M06-HF predicts that MgZn3S2Se2 (R3m) has a theoretical VBM–CBM gap of 7.74 eV. DFT (PBEsol) gives MoTa2V (Fm-3m) a theoretical VBM–CBM gap of 0.00 eV.